## Pd2Y3(100) slab in P4/mbm, 3.8 Å thick
MS-PBEl results
E_vac − E_F: 3.01 eV

## ordered Ta0.2Nb0.8W in P4/mmm, neutral tungsten vacancy defect (Vac_W) (site 2 of 3), relative to the pure elements, supercell of 40 atoms
MACE-MPA-0 (machine-learned potential) results
E_form: 2.84 eV

## La4GeAs2 in I-42d, phosphorus replacing arsenic (P_As), substituted fraction x = 1/8
SevenNet-l3i5 (machine-learned potential) results
substitution energy E_sub: -0.01 eV

## Ga3Al2B3P8 in P222
MACE-MPA-0 (machine-learned potential) results
compression modulus: 85 GPa

## InAl5P6 in C222, neutral P vacancy (next to 4 Al), 24-atom cell
WC results
remark: doubtful: the moment doesn't fit the electron count, so bands are partly filled on this k-mesh
computed largest energy gap near the Fermi level: 0.743 eV
computed occupied-unoccupied gap: 0.000 eV

## AlGaInP3(110) slab in Cmc21, 11.6 Å thick
r2SCAN results
computed band gap E_g: 1.91 eV

## ordered Hf0.375Zr0.5Ti0.125N in P3m1
PBEsol results
compression modulus: 271 GPa

## SnCa2S4 in Pbam, neutral calcium vacancy defect (Vac_Ca), 28 atoms/cell
r2SCAN results
net magnetic moment of the simulation cell (spin only): 2 Bohr magnetons
maximum local spin moment: 0.238 Bohr magnetons